Computed values

With HSE06+BSE, we obtain for hexagonal BN a binding energy of the lowest direct exciton of 0.803 eV, an energy of the lowest bright exciton of 5.207 eV and a refractive index at 589 nm with excitons of 2.179. As measured, BN (P63/mmc) has an exciton binding energy of 149 meV (hBN, single crystal, optical absorption and cathodoluminescence) and a refractive index of 1.952 (3-coordinated, at 589 nm, mean over crystal directions).